Computed values

C15H12O7 in P-1 by r2SCAN+rVV10 → distance to the next valence band 0.05 eV
Ce₃N₈Nd₅ in R3̄m by r2SCAN meta-GGA → net moment without the 4f moments of Nd 0.00 μB per formula unit
Al₃C₃Nb₄Sc₂ in C2/c by r2SCAN meta-GGA → shear modulus 97.7 GPa, Young's modulus 240 GPa, Poisson ratio 0.23, density 5.20 g/cm³, hydrostatic bulk modulus 148 GPa, universal anisotropy index 0.08
InBi in Immm by r2SCAN+rVV10 → width of hyperbolic range 0.00 eV, mean interband ε2 from 800 to 2500 nm 35